Computed values

Task: estimate the HSEsol result for alpha-MoB2.
Answer: D(E) averaged from about 0.4 eV below to about 0.4 eV above EF 0.388 states/eV per atom

Q: What does hybrid DFT (HSE06) give for a neutral Sb-on-Ge antisite in V6GeSb [Pm-3] (32-atom cell)?
A: The D(E) averaged from about 0.4 eV below to about 0.4 eV above EF is 0.597 states/eV per atom.

Q: What does DFT (r2SCAN) give for a neutral Ge interstitial in La3Pt4Ge4 [Immm] (33-atom cell)?
A: The D(E) averaged from about 0.4 eV below to about 0.4 eV above EF is 0.536 states/eV per atom.

Q: What does hybrid DFT (HSE06) give for Fe2Co3Si3 [Amm2]?
A: The D(E) averaged from about 0.4 eV below to about 0.4 eV above EF is 0.274 states/eV per atom, the spin polarization around the Fermi energy is -19.85 % and the max. atomic spin moment ms is 3.009 μ_B.

Task: estimate the DFT (r2SCAN) result for MnPd5Ga [#123].
Answer: D(E) averaged from about 0.4 eV below to about 0.4 eV above EF 0.612 states/eV per atom, spin polarization around the Fermi energy -6.67 % and max. atomic spin moment ms 4.102 μ_B

Task: estimate the optB88-vdW result for a neutral vacant tin site (site 1 of 3) in Sn3Ge4C [#156] (supercell size: 32 atoms).
Answer: D(E) averaged from about 0.4 eV below to about 0.4 eV above EF 0.229 states/eV per atom

Task: estimate the hybrid DFT (HSE06) result for an osmium-on-iron substitution (site 1 of 5) in Fe11Si [#12] (substituted fraction x = 1/33).
Answer: D(E) averaged from about 0.4 eV below to about 0.4 eV above EF 0.379 states/eV per atom, spin polarization around the Fermi energy -37.89 %, total spin magnetic moment of the cell 90.33 μ_B and max. atomic spin moment ms 3.095 μ_B

Q: What does DFT (PBEsol) give for a gallium-on-aluminum substitution (3-fold site) in Ba3Al5 [#194] (substituted fraction x = 1/20)?
A: The D(E) averaged from about 0.4 eV below to about 0.4 eV above EF is 0.495 states/eV per atom.

Q: What does DFT (PBEsol) give for a neutral vacant silver site (4-fold site) in Ba2Ag3In4Ga [#115] (supercell size: 30 atoms) (remark: doubtful: it relaxed to a cell whose proportions differ from the given one's by over 8%)?
A: The D(E) averaged from about 0.4 eV below to about 0.4 eV above EF is 0.532 states/eV per atom.

Q: What does DFT (PBEsol) give for an yttrium-on-barium substitution in BaMn2As2 [#139] (substituted fraction x = 1/5)?
A: The D(E) averaged from about 0.4 eV below to about 0.4 eV above EF is 0.697 states/eV per atom, the total spin magnetic moment of the cell is 0.000 μ_B and the max. atomic spin moment ms is 3.275 μ_B.

Task: estimate the rev-vdW-DF2 result for a germanium-on-aluminum substitution (11-fold site) in CrPt2Al4 [#12] (substituted fraction x = 1/24).
Answer: D(E) averaged from about 0.4 eV below to about 0.4 eV above EF 0.271 states/eV per atom, spin polarization around the Fermi energy 2.41 %, total spin magnetic moment of the cell 0.108 μ_B and max. atomic spin moment ms 2.797 μ_B

Q: What does r2SCAN+rVV10 give for Fe3InSn2 [Cmmm] (remark: not the ground state)?
A: The D(E) averaged from about 0.4 eV below to about 0.4 eV above EF is 0.484 states/eV per atom, the spin polarization around the Fermi energy is -30.41 % and the max. atomic spin moment ms is 2.495 μ_B.

Q: What does HSE12 give for an arsenic-on-germanium substitution (9-fold site) in SmRh6Ge4 [#187] (substituted fraction x = 1/12) (remark: doubtful: the run may have ended in a false, metastable or unconverged electronic or spin state)?
A: The D(E) averaged from about 0.4 eV below to about 0.4 eV above EF is 0.243 states/eV per atom and the spin polarization around the Fermi energy is 1.17 %.

Q: What does DFT (PBEsol) give for Zr6FeAs2 [#157]?
A: The D(E) averaged from about 0.4 eV below to about 0.4 eV above EF is 0.890 states/eV per atom.

Q: What does WC give for a mercury-on-gold substitution (next to 2 Au, 3 In and 4 Sb) in Au4In3Sb [#25] (substituted fraction x = 1/16)?
A: The D(E) averaged from about 0.4 eV below to about 0.4 eV above EF is 0.343 states/eV per atom.

Task: estimate the r2SCAN+rVV10 result for a sulfur-on-tellurium substitution (site 1 of 2) in Ta2WSe4Te2 [#156] (substituted fraction x = 1/8) (remark: doubtful: the cells may differ in a second way, such as a distortion that only some of them made, so their differences needn't come from the stated change).
Answer: D(E) averaged from about 0.4 eV below to about 0.4 eV above EF 0.480 states/eV per atom

Task: estimate the DFT (r2SCAN) result for a neutral vacant bismuth site (site 1 of 2) in Ca8Bi5S [#82] (supercell size: 28 atoms) (remark: doubtful: the average over energy may be far from the value at the Fermi level itself, and can even change the other way).
Answer: D(E) averaged from about 0.4 eV below to about 0.4 eV above EF 0.105 states/eV per atom

Q: What does DFT (r2SCAN) give for Hf3Nb2Mo3C4 [P3m1]?
A: The D(E) averaged from about 0.4 eV below to about 0.4 eV above EF is 0.676 states/eV per atom.

Task: estimate the DFT (PBEsol) result for Ta4VCrC4 [R-3m].
Answer: D(E) averaged from about 0.4 eV below to about 0.4 eV above EF 0.509 states/eV per atom, spin polarization around the Fermi energy 30.78 % and max. atomic spin moment ms 1.344 μ_B

Q: What does DFT (r2SCAN) give for a vanadium-on-iron substitution (next to 2 Fe and 6 Si) in Fe2Si [#164] (substituted fraction x = 1/24) (remark: doubtful)?
A: The D(E) averaged from about 0.4 eV below to about 0.4 eV above EF is 0.456 states/eV per atom, the spin polarization around the Fermi energy is 27.91 %, the total spin magnetic moment of the cell is 25.48 μ_B and the max. atomic spin moment ms is 2.757 μ_B.

Q: What does hybrid DFT (HSE06) give for an arsenic-on-phosphorus substitution (4-fold site) in Eu3Cu2Zn2P4 [#164] (substituted fraction x = 1/12)?
A: The D(E) averaged from about 0.4 eV below to about 0.4 eV above EF is 0.049 states/eV per atom, the spin polarization around the Fermi energy is 89.24 %, the total spin magnetic moment of the cell is 63 μ_B and the max. atomic spin moment ms is 6.953 μ_B.

Q: What does BEEF-vdW give for YFe4P12 [#204]?
A: The D(E) averaged from about 0.4 eV below to about 0.4 eV above EF is 0.549 states/eV per atom.

Q: What does hybrid DFT (HSE06) give for a germanium-on-molybdenum substitution in Cr3Si-type Mo3Al (substituted fraction x = 1/24)?
A: The D(E) averaged from about 0.4 eV below to about 0.4 eV above EF is 0.371 states/eV per atom.

Q: What does vdW-DF2 give for a lutetium-on-manganese substitution in AlB2-type MnB2 (substituted fraction x = 1/8)?
A: The D(E) averaged from about 0.4 eV below to about 0.4 eV above EF is 0.381 states/eV per atom, the spin polarization around the Fermi energy is 5.03 %, the total spin magnetic moment of the cell is 3.154 μ_B and the max. atomic spin moment ms is 2.430 μ_B.

Task: estimate the DFT (r2SCAN) result for neutral sulfur on the selenium site (site 5 of 6) in TaSn3S2Se6 [#156] (supercell size: 36 atoms).
Answer: D(E) averaged from about 0.4 eV below to about 0.4 eV above EF 0.207 states/eV per atom

Task: estimate the EV93 result for W2SnTe4Se2 [P1].
Answer: D(E) averaged from about 0.4 eV below to about 0.4 eV above EF 0.423 states/eV per atom

Q: What does DFT (PBEsol) give for Li substituting for Ga (site 1 of 2) in MgGa3 [I4/mmm] (6.67% Li)?
A: The D(E) averaged from about 0.4 eV below to about 0.4 eV above EF is 0.358 states/eV per atom.

Task: estimate the r2SCAN+D3(BJ) result for a neutral vacant zinc site (next to 12 Zn) in Zn7Al [#225] (supercell size: 32 atoms).
Answer: D(E) averaged from about 0.4 eV below to about 0.4 eV above EF 0.276 states/eV per atom

Task: estimate the HSE06+D3(BJ) result for an antimony-on-molybdenum substitution (site 1 of 2) in TaWMo2Se8 [#8] (substituted fraction x = 1/4) (remark: doubtful: the cells may differ in a second way, such as a distortion that only some of them made, so their differences needn't come from the stated change).
Answer: D(E) averaged from about 0.4 eV below to about 0.4 eV above EF 0.246 states/eV per atom

Task: estimate the hybrid DFT (HSE06) result for a neutral oxygen interstitial in Hf3Cu2Zn9 [#12] (supercell size: 28 atoms).
Answer: D(E) averaged from about 0.4 eV below to about 0.4 eV above EF 0.281 states/eV per atom

Q: What does hybrid DFT (HSE06) give for Y3Rh2AuIn3 [P31m]?
A: The D(E) averaged from about 0.4 eV below to about 0.4 eV above EF is 0.521 states/eV per atom.

Task: estimate the hybrid DFT (HSE06) result for U2Fe2Sn [P4/mbm] (remark: doubtful: the average over energy may be far from the value at the Fermi level itself, and can even change the other way).
Answer: D(E) averaged from about 0.4 eV below to about 0.4 eV above EF 0.518 states/eV per atom